Q: What does LDA give for tetragonal Mo1 S4 Sn1 [P-4m2, tetragonal]?
A: The E_f is -0.4 eV per atom.